gaseous PdCl2(cod), name: dichloro(1,5-cyclooctadiene)palladium
functional: binary-encounter-Bethe (BEB) theory on Hartree-Fock orbitals with an ωB97M-V threshold
remark: not checked against measurements
total electron-impact ionization cross section Q_ion(70 eV): 29.0 Å²
total electron-impact ionization cross section Q_ion(100 eV): 28.4 Å²
total electron-impact ionization cross section Q_ion(200 eV): 22.8 Å²
total electron-impact ionization cross section Q_ion(500 eV): 13.5 Å²
total electron-impact ionization cross section Q_ion(1000 eV): 8.19 Å²

gaseous SiCl2(OH), name: dichloro(hydroxo)silicon
functional: binary-encounter-Bethe (BEB) theory on G0W0 levels//ωB97X-D3(BJ)
remark: not checked against measurements
total electron-impact ionization cross section Q_ion(70 eV): 11.4 Å²
total electron-impact ionization cross section Q_ion(100 eV): 11.1 Å²
total electron-impact ionization cross section Q_ion(200 eV): 8.69 Å²
total electron-impact ionization cross section Q_ion(500 eV): 5.04 Å²
total electron-impact ionization cross section Q_ion(1000 eV): 3.04 Å²

gaseous GaH2(NiPr2), name: (diisopropylamido)dihydridogallium
functional: binary-encounter-Bethe (BEB) theory on G0W0 levels//ωB97X-D3(BJ)
remark: not checked against measurements
total electron-impact ionization cross section Q_ion(70 eV): 23.9 Å²
total electron-impact ionization cross section Q_ion(100 eV): 23.3 Å²
total electron-impact ionization cross section Q_ion(200 eV): 18.6 Å²
total electron-impact ionization cross section Q_ion(500 eV): 11.1 Å²
total electron-impact ionization cross section Q_ion(1000 eV): 6.81 Å²

gaseous ZnMe(iBu), name: isobutyl(methyl)zinc
functional: binary-encounter-Bethe (BEB) theory on G0W0 levels//ωB97X-D3(BJ)
remark: not checked against measurements
total electron-impact ionization cross section Q_ion(70 eV): 18.1 Å²
total electron-impact ionization cross section Q_ion(100 eV): 17.8 Å²
total electron-impact ionization cross section Q_ion(200 eV): 14.5 Å²
total electron-impact ionization cross section Q_ion(500 eV): 8.86 Å²
total electron-impact ionization cross section Q_ion(1000 eV): 5.51 Å²

gaseous FeBr2(CO)2, name: dibromodicarbonyliron
functional: binary-encounter-Bethe (BEB) theory on G0W0 levels//ωB97X-D3(BJ)
remark: not checked against measurements
total electron-impact ionization cross section Q_ion(70 eV): 17.3 Å²
total electron-impact ionization cross section Q_ion(100 eV): 17.0 Å²
total electron-impact ionization cross section Q_ion(200 eV): 14.0 Å²
total electron-impact ionization cross section Q_ion(500 eV): 8.53 Å²
total electron-impact ionization cross section Q_ion(1000 eV): 5.28 Å²

gaseous GaCl(OH2), name: aquachlorogallium
functional: binary-encounter-Bethe (BEB) theory on G0W0 levels//ωB97X-D3(BJ)
remark: not checked against measurements
total electron-impact ionization cross section Q_ion(70 eV): 9.58 Å²
total electron-impact ionization cross section Q_ion(100 eV): 9.30 Å²
total electron-impact ionization cross section Q_ion(200 eV): 7.54 Å²
total electron-impact ionization cross section Q_ion(500 eV): 4.66 Å²
total electron-impact ionization cross section Q_ion(1000 eV): 2.93 Å²

gaseous InMe3(PH3), name: trimethyl(phosphine)indium
functional: binary-encounter-Bethe (BEB) theory on G0W0 levels//ωB97X-D3(BJ)
remark: not checked against measurements
total electron-impact ionization cross section Q_ion(70 eV): 20.2 Å²
total electron-impact ionization cross section Q_ion(100 eV): 19.3 Å²
total electron-impact ionization cross section Q_ion(200 eV): 15.1 Å²
total electron-impact ionization cross section Q_ion(500 eV): 8.83 Å²
total electron-impact ionization cross section Q_ion(1000 eV): 5.36 Å²

gaseous SbH2, name: antimony dihydride
functional: binary-encounter-Bethe (BEB) theory on G0W0 levels//ωB97X-D3(BJ)
remark: not checked against measurements
total electron-impact ionization cross section Q_ion(70 eV): 5.89 Å²
total electron-impact ionization cross section Q_ion(100 eV): 5.28 Å²
total electron-impact ionization cross section Q_ion(200 eV): 3.72 Å²
total electron-impact ionization cross section Q_ion(500 eV): 2.00 Å²
total electron-impact ionization cross section Q_ion(1000 eV): 1.17 Å²